formula	system	functional	remark	result
vacancy-compensated La-doped Pca2₁ Hf$_{0.25}$Zr$_{0.75}$O$_2$, La on 6.25% of cation sites and vacancies on 1.56% of O sites	zero external stress, one Zr$_{23}$Hf$_7$La$_2$O$_{63}$ SQS supercell, one domain, index 1 for the long axis and 3 for the polar axis, pointing along P relative to fluorite	r²SCAN+rVV10	not checked against measurements	d33 -2.8 pm/V; d31 -2.5 pm/V; d32 -3.4 pm/V; d15 -3.9 pm/V; d24 7.5 pm/V; effective piezoelectric coefficient d33,f of a clamped film along c -4.69 pm/V
Ba,Ta-codoped polar orthorhombic Hf$_{0.5}$Zr$_{0.5}$O$_2$ (Pca2₁) with 3.12% Ba and 6.25% Ta on the cation sites	zero external stress, one Zr$_{15}$Hf$_{14}$Ta$_2$BaO$_{64}$ SQS supercell, one domain, index 1 for the long axis and 3 for the polar axis, pointing along P relative to fluorite	r²SCAN+rVV10	not checked against measurements	d33 -2.6 pm/V; d31 -3.5 pm/V; d32 -2.3 pm/V; d15 -2.4 pm/V; d24 9.2 pm/V; effective piezoelectric coefficient d33,f of a clamped film along c -4.48 pm/V
Ge,Ce-codoped polar orthorhombic ZrO$_2$ (Pca2₁) with 3.12% Ge and 3.12% Ce on the cation sites	zero external stress, one Zr$_{30}$GeCeO$_{64}$ SQS supercell, one domain, index 1 for the long axis and 3 for the polar axis, pointing along P relative to fluorite	HSE06	not checked against measurements	d33 -1.8 pm/V; d31 -5.7 pm/V; d32 -2.4 pm/V; d15 -5.2 pm/V; d24 9.8 pm/V; effective piezoelectric coefficient d33,f of a clamped film along c -3.85 pm/V
Hf$_{0.5}$Zr$_{0.5}$O$_2$:Se in the polar Pca21 orthorhombic phase, 1.56% anion-site substitution	zero external stress, one Hf$_{16}$Zr$_{16}$O$_{63}$Se SQS supercell, one domain, index 1 for the long axis and 3 for the polar axis, pointing along P relative to fluorite	PBEsol	not checked against measurements	d33 -2.2 pm/V; d31 -2.5 pm/V; d32 -2.0 pm/V; d15 -1.7 pm/V; d24 8.6 pm/V; effective piezoelectric coefficient d33,f of a clamped film along c -3.67 pm/V
wurtzite GaN co-doped with Sr (25% of cation sites) and Si (25% of cation sites)	unstressed single-domain crystal, disorder represented by a single Ga$_{24}$Sr$_{12}$Si$_{12}$N$_{48}$ quasirandom cell	PBEsol	the same calculation in r2SCAN+rVV10 missed its lab check; functionals disagree widely	d33 3.8 pm/V; effective piezoelectric coefficient d33,f of a clamped film along c 2.45 pm/V